According to r²SCAN+U, cobalt manganese vanadium oxide (CoMnVO4) (space group Cm) has a calculated density of 5.03 g/cm³, a ΔE vs. competing phases of 64 meV/atom and a D(E_F) of 0.04 per eV per atom.